First-principles data

When Be on Ru's site in amorphous Ru50Ta50 (mean over sites) is calculated with r2SCAN (remark: this method missed its lab check; a learned potential made the glass; only 2 sites gave a value; sites were chosen for an easy hop of the host's atom), the relative activation energy for vacancy hopping vs Ru (barrier difference less binding) is 0.47 eV.
We ran PBEsol on r2SCAN geometries on Ge_Ru in a-Ru$_{72}$B$_{28}$ (average over sites) (remark: the same calculation in r2SCAN missed its lab check; a learned potential made the glass; some hops end in hardly any well; some hops don't start from their lowest state; some hops differ from the host atom's; only 2 sites gave a value; sites were chosen for an easy hop of the host's atom) and found that its relative activation energy for vacancy hopping vs Ru (barrier difference less binding) is -0.92 eV.
We ran RPBE on r2SCAN geometries on Mg_Ru in a-Ru$_{80}$P$_{20}$ (average over sites) (remark: the same calculation in r2SCAN missed its lab check; a learned potential made the glass; other atoms move most in some hops; some hops end in hardly any well; only 2 sites gave a value; sites were chosen for an easy hop of the host's atom) and found that its relative activation energy for vacancy hopping vs Ru (barrier difference less binding) is -0.96 eV.
When V on Ru's site in amorphous Ru80P20 (mean over sites) is calculated with r2SCAN (remark: this method missed its lab check; a learned potential made the glass; sites were chosen for an easy hop of the host's atom), the relative activation energy for vacancy hopping vs Ru (barrier difference less binding) is -0.24 eV.